Calculated properties

| Crystal | Space group | System | Theory | Remark | Result |
|---|---|---|---|---|---|
| Sr2SiO4 (strontium orthosilicate) | I4/mmm | - | rigid-ion Morse (force field) | - | shear modulus (Hill average) 54.20 GPa; Young's modulus (Hill average) 143.0 GPa; elastic constant C11 161.9 GPa; elastic constant C12 103.3 GPa; elastic constant C13 116.2 GPa; elastic constant C33 210.7 GPa |
| CdBe4S2Se3 | Imm2 | - | AM05 | doubtful: it includes the strain energy of another functional's geometry | formation energy -0.74 eV/atom |
| Hf2CrN | P6_3/mmc | - | LDA | not the ground state | volume 14.0 Å³/atom |
| Mg2AgInTe4 | I-42m | - | LDA | - | volume 32.1 Å³/atom |
| LaCu2ZnHg | F222 | - | AM05 | doubtful: it includes the strain energy of another functional's geometry | energy of mixing from LaCu2Zn2 and LaCu2Hg2 in the I4/mmm structure 4.671 meV/atom |
| Cd3In3P3Se2S | Cm | - | DD-r²SCANH | - | computed band gap 1.68 eV |
| AuCu3 | P6_3/mmc | on the lattice of PdCu3 | LAK | - | density of states within about 0.2 eV of the Fermi level 0.308 states/eV per atom |
| SrCuNiP2 | I-4m2 | - | PET-OMat-S (machine-learned potential) | - | elastic constant C44 78.27 GPa; Poisson's ratio (Hill average) 0.231; longitudinal speed of sound in a polycrystal 5.510 km/s; transverse speed of sound in a polycrystal 3.260 km/s; elastic Debye temperature 426.8 K |
| LuAg2Al | Fm-3m | - | r²SCAN | - | electron-phonon coupling constant λ 0.453; electrons' mean free path at 300 K 7.754 nm |
| TiNbGe4 | F222 | - | LDA | - | computed band gap 0.00 eV |
| SrPb3Se4 | Cmmm | - | LDA | - | volume 28.0 Å³/atom |
| GaAl2N2P | Cm | - | r²SCAN | - | density of states within about 0.4 eV of the Fermi level 0.065 states/eV per atom; highest zone-centre vibration of the computed cell 723.8 cm⁻¹ |